Simulation summary

We ran r²SCAN on r²SCAN+rVV10 geometries on an O atom (bonded to C and Si, and to Hf of the surface; one of 2 alike) of intact adsorbed Si(OEt)4 on hydroxyl-covered monoclinic HfO₂(1̄11) with OH densities of 2.3 nm⁻² (terminal) and 2.3 nm⁻² (bridging) (adsorbate coverage of 0.76 per nm²) and found that its Bader atomic charge q(O) in the electronic ground state is -1.35 e, its QTAIM charge of O in the presence of the core hole, including the hole's charge is -0.80 e, its adsorbate Bader electron gain in the core-hole state (overstates charge transfer) is 0.19 and its range (max − min) of O 1s shifts over like atoms in the initial-state approximation is 0.12 eV.
We ran r²SCAN on r²SCAN+rVV10 geometries on a surface O atom (bonded to 3 Al; accepting an H bond from O; 2.9 Å below the adsorbate-free surface's top heavy atom) beside reacted CF3COOH (split into C2F3O2 (on Al) and H (on O)) on Al₂O₃ (amorphous, 7.2 surface OH per nm²) (adsorbate coverage of 0.90 per nm²) (remark: one small patch, and a learned potential made the glass; the surface is metastable, as it has a lower form; other products may be lower) and found that its Bader atomic charge q(O) in the electronic ground state is -1.63 e and its QTAIM charge of O in the presence of the core hole, including the hole's charge is -0.94 e.
When the complex formed by an O vacancy defect and Al on the Zr site (VO–AlZr) in monoclinic zirconia in P2₁/c, No. 14 (charge state +1, at the O site coordinated by 3 Zr at 2.05–2.16 Å) is calculated with r2SCAN, the Bader charge on a single O atom at 1.8 Å from the defect centre is -1.41 e, the Bader charge on a single O atom at 2.0 Å from the defect centre is -1.41 e, the Bader charge on a single O atom at 2.2 Å from the defect centre is -1.34 e, the Bader charge on a single O atom at 2.4 Å from the defect centre is -1.44 e, the Bader charge on a single O atom at 2.5 Å from the defect centre is -1.44 e and the Bader charge on a single O atom at 3.1 Å from the defect centre is -1.45 e.
We ran r²SCAN on r²SCAN+rVV10 geometries on a surface O atom (bonded to H and Si, and to Al of the adsorbate; donating an H bond to O; level with the adsorbate-free surface's top heavy atom) beside intact adsorbed Al(OMe)3 on OH-terminated α-cristobalite SiO₂(101) bearing 4.9 single Si–OH groups per square nanometer (adsorbate coverage of 0.61 per nm²) and found that its Bader atomic charge q(O) in the electronic ground state is -1.54 e and its QTAIM charge of O in the presence of the core hole, including the hole's charge is -0.95 e.
We ran r²SCAN on r²SCAN+rVV10 geometries on a surface O atom (bonded to H and Ga, and to Sn of the adsorbate; 1.1 Å below the adsorbate-free surface's top heavy atom) beside intact adsorbed Sn(NMe2)4 on InGaZnO₄ (amorphous, 6.9 surface OH per nm²) (adsorbate coverage of 0.86 per nm²) (remark: one small patch, and a learned potential made the glass; the surface is metastable, as it has a lower form; at best metastable, as a reacted form is lower) and found that its Bader atomic charge q(O) in the electronic ground state is -1.31 e and its QTAIM charge of O in the presence of the core hole, including the hole's charge is -1.02 e.
We ran r²SCAN on r²SCAN+rVV10 geometries on a surface O atom (bonded to 5 Mg, and to C of the adsorbate; 0.3 Å above the adsorbate-free surface's top heavy atom) beside intact adsorbed HCOOH on clean MgO(100) slab (adsorbate coverage of 0.71 per nm²) (remark: at best metastable, as a reacted form is lower) and found that its Bader atomic charge q(O) in the electronic ground state is -1.40 e and its QTAIM charge of O in the presence of the core hole, including the hole's charge is -0.81 e.
When an O atom (in CH3O3S; bonded to S, and to 2 La of the surface; accepting an H bond from O) of the adsorbed product of the step OH* + MeSO3H → O3SMe* + H2O on (0001) face of hexagonal-phase La₂O₃ after hydroxylation, with OH at an areal density of 10.0 nm⁻² (adsorbate coverage of 0.83 per nm²) is calculated with r²SCAN on r²SCAN+rVV10 geometries (remark: one of several forms of this termination; the surface is metastable, as it has a lower form; the product may have lower forms; a little less sure, as it converged slowly), the QTAIM charge of O in the presence of the core hole, including the hole's charge is -0.81 e and the adsorbate Bader electron gain in the core-hole state (overstates charge transfer) is 0.13.
When Mg on Ti's site in anatase TiO2 in I41/amd (charge -2, atom: O with 2 Ti at 1.86 to 1.87 Å and 1 Mg at 2.10 Å, 2.1 Å from the defect) is calculated with r2SCAN, the ground-state q_Bader(O) is -1.18 e and the change in O Bader charge relative to the perfect crystal is -0.02 e.
When F on the O site (FO) in cubic scandium oxide (charge -1, atom: O with 4 Sc at 2.02 to 2.10 Å, 4.3 Å from the defect) is calculated with r2SCAN, the ground-state q_Bader(O) is -1.37 e and the change in O Bader charge relative to the perfect crystal is 0.01 e.